## Nb-Mo-Al-Sn compound Nb3Mo3AlSn in #146, (10-11) face
r2SCAN+rVV10 results
γ_surf: 2.68 J/m^2

## Er-Ir-Tl compound Er11Ir4Tl9 in #65, (110) face
r2SCAN results
γ_surf: 0.96 J/m^2

## Cr-Rh compound Cr3Rh7 in #12, (010) face
r2SCAN results
γ_surf: 2.56 J/m^2

## SrPtZn in Pnma, (100) surface
LDA results
γ_surf: 0.98 J/m^2

## Zr3GeO in #63, (130) face
r2SCAN results
γ_surf: 1.42 J/m^2

## K2InSb (potassium indium antimonide) in #57, (110) face
r2SCAN results
γ_surf: 0.27 J/m^2

## Hg3BeS4 (mercury beryllium sulfide) in #121, (001) face
r2SCAN+rVV10 results
γ_surf: 0.43 J/m^2

## HfOsSi in Ima2, (110) surface
r2SCAN results
γ_surf: 2.71 J/m^2